Simulation summary

According to HSE06, Lu4N2S2Se (C2/m, monoclinic) has a mean first-shell distance ⟨R⟩ for the Lu site of 2.208 Å.